Simulation summary

| Formula | Case | Method | Remark | Mean number of aluminum atoms coordinating each Al atom | Mean number of C neighbours of Al | Mean number of Ti neighbours of Al | Mean number of Al neighbours of C | Mean number of carbon atoms coordinating each C atom | Mean number of Ti neighbours of C |
|---|---|---|---|---|---|---|---|---|---|
| amorphous Ti37Al27C36 | without spin, neighbours within 0.45 Å of the summed covalent radii | DFT-r2SCAN | a learned potential made the glass | 2.96 | 1.47 | 4.70 | 1.10 | 0.45 | 4.58 |